compound; symmetry; theory; alloy formation enthalpy from the R-3m parent compounds RuCo2Ni2 and CuCo2Ni2 [meV atom⁻¹]; Voigt-Reuss-Hill Poisson ratio ν_VRH; polycrystalline longitudinal sound velocity [km s⁻¹]; shear sound speed (polycrystalline) [km s⁻¹]; Debye temperature Θ_D from the average sound velocity [K]
CuRuCo4Ni4; P2/m, #10; DFT (PBEsol); 22.35; 0.299; 6.266; 3.355; 503.9